Crystal & Symmetry & Theory & Result \\
\hline
tetragonal lithium zinc bromide & I$\bar{4}$ & DFT-PBEsol & isotropic shear modulus μ (Hill approximation) 6.43 GPa; Hill-averaged Young's modulus 16.74 GPa; stiffness matrix element C11 20.12 GPa; stiffness matrix element C12 13.33 GPa; stiffness matrix element C13 10.74 GPa; stiffness matrix element C33 17.81 GPa \\
trigonal C3 Hf1 N3 V5 & P3m1 & MACE-MPA-0 (machine-learned potential) & isotropic shear modulus μ (Hill approximation) 119.2 GPa; Hill-averaged Young's modulus 311.9 GPa; stiffness matrix element C11 456.5 GPa; stiffness matrix element C12 173.4 GPa; stiffness matrix element C13 192.6 GPa; stiffness matrix element C33 405.9 GPa \\
hexagonal B4 Y1 Zr1 & P6/mmm & PET-OMAD-S (machine-learned potential) & isotropic shear modulus μ (Hill approximation) 170.9 GPa; Hill-averaged Young's modulus 396.9 GPa; stiffness matrix element C11 439.4 GPa; stiffness matrix element C12 56.12 GPa; stiffness matrix element C13 107.3 GPa; stiffness matrix element C33 338.6 GPa \\
MgBi2O6 & P-31m & DFT-PBEsol & isotropic shear modulus μ (Hill approximation) 46.58 GPa; Hill-averaged Young's modulus 121.3 GPa; stiffness matrix element C11 212.1 GPa; stiffness matrix element C12 112.9 GPa; stiffness matrix element C13 60.23 GPa \\
tetragonal Cd1 Na1 P1 S4 & I$\bar{4}$ & MACE-MPA-0 (machine-learned potential) & isotropic shear modulus μ (Hill approximation) 5.52 GPa; Hill-averaged Young's modulus 15.36 GPa; stiffness matrix element C11 35.04 GPa; stiffness matrix element C12 17.43 GPa; stiffness matrix element C13 20.41 GPa; stiffness matrix element C33 28.98 GPa \\
tetragonal Cd1 Hg2 Mg1 Te4 & P$\bar{4}$2m & DFT-PBEsol & isotropic shear modulus μ (Hill approximation) 13.30 GPa; Hill-averaged Young's modulus 35.92 GPa; stiffness matrix element C11 51.03 GPa; stiffness matrix element C12 35.09 GPa; stiffness matrix element C13 34.64 GPa \\
tetragonal B2 C2 Sr1 & I4/mcm & DFT-PBEsol & isotropic shear modulus μ (Hill approximation) 96.81 GPa; Hill-averaged Young's modulus 234.2 GPa; stiffness matrix element C11 384.4 GPa; stiffness matrix element C12 196.1 GPa; stiffness matrix element C13 25.39 GPa; stiffness matrix element C33 153.3 GPa \\
triclinic K1 O4 Se1 & P$\bar{1}$ & MACE-MPA-0 (machine-learned potential) & isotropic shear modulus μ (Hill approximation) 8.36 GPa; Hill-averaged Young's modulus 21.47 GPa; highest phonon frequency at q = 0 for the cell used in the calculation 838.8 cm⁻¹; VRH Poisson's ratio 0.283; longitudinal acoustic velocity (polycrystalline average) 3.176 km s⁻¹; speed of sound (shear waves, polycrystal) 1.746 km s⁻¹ \\